{"compound": "VMoSi4", "space_group": "C2/m", "method": "r2SCAN meta-GGA", "intrinsic resistivity at 300 K [μΩ·cm]": 17.9}
{"compound": "monoclinic HfTi₃C₂", "space_group": "Pm, #6", "method": "r2SCAN meta-GGA", "intrinsic resistivity at 300 K [μΩ·cm]": 38.2}
{"compound": "tetragonal Al₂NP", "space_group": "P4̄m2, #115", "system": "-2.4% uniaxial strain along [100]", "method": "DFT (PBEsol)", "remark": "doubtful", "intrinsic resistivity at 300 K [μΩ·cm]": 44.1}
{"compound": "tetragonal Mg₄LaSi₃", "space_group": "P4/mmm, #123", "method": "DFT (PBEsol)", "intrinsic resistivity at 300 K [μΩ·cm]": 25.0}
{"compound": "rhombohedral RhCu₂Al₄", "space_group": "R3̄m, #166", "method": "r2SCAN meta-GGA", "intrinsic resistivity at 300 K [μΩ·cm]": 14.7}
{"compound": "tetragonal CaAgGa₃", "space_group": "I4̄m2, #119", "system": "on the lattice of CaMgGa3", "method": "r2SCAN meta-GGA", "intrinsic resistivity at 300 K [μΩ·cm]": 16.9}
{"compound": "orthorhombic TiAgAl", "space_group": "Immm, #71", "method": "DFT (PBEsol)", "intrinsic resistivity at 300 K [μΩ·cm]": 42.3}
{"compound": "rhombohedral Cu₅Sn", "space_group": "R32, #155", "system": "on the lattice of Cu5Ge", "method": "DFT (PBEsol)", "intrinsic resistivity at 300 K [μΩ·cm]": 5.2, "measured": "unstrained Cu5Sn (phase not stated): resistivity 27.5 μΩ cm (298 K)"}
{"compound": "orthorhombic LaZn₂AlGe", "space_group": "Imm2, #44", "method": "DFT (PBEsol)", "intrinsic resistivity at 300 K [μΩ·cm]": 36.0}
{"compound": "tetragonal ZrNbSi₂As₂", "space_group": "P4mm, #99", "method": "DFT (PBEsol)", "intrinsic resistivity at 300 K [μΩ·cm]": 20.7}
{"compound": "TiAgInSn", "space_group": "Pmmm", "system": "on the lattice of ZrAgInSn", "method": "DFT (PBEsol)", "intrinsic resistivity at 300 K [μΩ·cm]": 26.2}
{"compound": "Ta2AuAl", "space_group": "Cmm2", "method": "DFT (PBEsol)", "intrinsic resistivity at 300 K [μΩ·cm]": 31.2}
{"compound": "tetragonal LiAu₅Al", "space_group": "P4/mmm, #123", "method": "r2SCAN meta-GGA", "intrinsic resistivity at 300 K [μΩ·cm]": 9.1}
{"compound": "Au4Sc", "space_group": "I4/m", "method": "DFT (PBEsol)", "intrinsic resistivity at 300 K [μΩ·cm]": 9.6}
{"compound": "Zr2VC3", "space_group": "P-3m1", "method": "DFT (PBEsol)", "intrinsic resistivity at 300 K [μΩ·cm]": 62.9}
{"compound": "orthorhombic Hf₃TaN₄", "space_group": "Pmm2, #25", "system": "+2.25% uniaxial strain along [100]", "method": "DFT (PBEsol)", "intrinsic resistivity at 300 K [μΩ·cm]": 18.7}
{"compound": "hexagonal Sc₂TeSe", "space_group": "P6̄m2, #187", "system": "+1.5% uniaxial strain along [0001]", "method": "r2SCAN meta-GGA", "intrinsic resistivity at 300 K [μΩ·cm]": 52.4}
{"compound": "orthorhombic NbWRuC₃", "space_group": "Amm2, #38", "method": "r2SCAN meta-GGA", "intrinsic resistivity at 300 K [μΩ·cm]": 49.6}
{"compound": "hexagonal Cu₅Si", "space_group": "P6̄2m, #189", "method": "r2SCAN meta-GGA", "intrinsic resistivity at 300 K [μΩ·cm]": 6.9}
{"compound": "cubic YPdAg₄", "space_group": "F4̄3m, #216", "method": "r2SCAN meta-GGA", "intrinsic resistivity at 300 K [μΩ·cm]": 30.3}
{"compound": "hexagonal BaAg₂Al₃", "space_group": "P6/mmm, #191", "method": "r2SCAN meta-GGA", "intrinsic resistivity at 300 K [μΩ·cm]": 16.5}
{"compound": "NbW", "space_group": "Cmmm", "method": "DFT (PBEsol)", "intrinsic resistivity at 300 K [μΩ·cm]": 4.4}
{"compound": "cubic Cu₆InSn", "space_group": "Fm3̄m, #225", "method": "r2SCAN meta-GGA", "intrinsic resistivity at 300 K [μΩ·cm]": 6.0}
{"compound": "CaZn2GaAl", "space_group": "I-4m2", "method": "DFT (PBEsol)", "intrinsic resistivity at 300 K [μΩ·cm]": 10.1}
{"compound": "hexagonal V₄AlC₂P", "space_group": "P6̄m2, #187", "method": "r2SCAN meta-GGA", "intrinsic resistivity at 300 K [μΩ·cm]": 19.6}
{"compound": "tetragonal YNiGe", "space_group": "P4/nmm, #129", "method": "DFT (PBEsol)", "intrinsic resistivity at 300 K [μΩ·cm]": 76.8}
{"compound": "orthorhombic V₅In", "space_group": "Cmmm, #65", "system": "on the lattice of V5Al", "method": "DFT (PBEsol)", "intrinsic resistivity at 300 K [μΩ·cm]": 39.6}
{"compound": "hexagonal Nb₄InSiC₂", "space_group": "P6̄m2, #187", "system": "on the lattice of Nb4InGaC2", "method": "r2SCAN meta-GGA", "intrinsic resistivity at 300 K [μΩ·cm]": 34.9}
{"compound": "cubic Mo", "space_group": "Im3̄m, #229", "system": "+0.8% biaxial strain in the (110) plane", "method": "DFT (PBEsol)", "intrinsic resistivity at 300 K [μΩ·cm]": 5.5, "measured": "unstrained Mo (Im-3m): resistivity 5.2 μΩ cm (293 K)"}
{"compound": "trigonal PdAuSb₂", "space_group": "P3̄m1, #164", "method": "DFT (PBEsol)", "intrinsic resistivity at 300 K [μΩ·cm]": 15.3}
{"compound": "rhombohedral BaSrPdZn", "space_group": "R3m, #160", "system": "on the lattice of BaSrPdAl", "method": "r2SCAN meta-GGA", "intrinsic resistivity at 300 K [μΩ·cm]": 36.4}
{"compound": "tetragonal Mo₂GeSi₃", "space_group": "P4/mmm, #123", "method": "r2SCAN meta-GGA", "intrinsic resistivity at 300 K [μΩ·cm]": 17.8}